First-principles data

Compound; Symmetry; Functional; Result
KSbF₄; Pmmn, orthorhombic; r²SCAN; E_form -2.74 eV per atom
ytterbium thioaluminate (YbAl₂S₄); Cccm, orthorhombic; r²SCAN; E_form -1.59 eV per atom
C₁₀H₇BF₂; P2₁/c, monoclinic; r2SCAN+rVV10; "distance between the nearest carbon and hydrogen atoms 1.08 angstrom; distance between the nearest boron and fluorine atoms 1.33 angstrom; smallest carbon–carbon separation d_min 1.37 angstrom"
BaGeF; R3̄m, rhombohedral; r²SCAN; density of states at the Fermi level 0.031 per eV per atom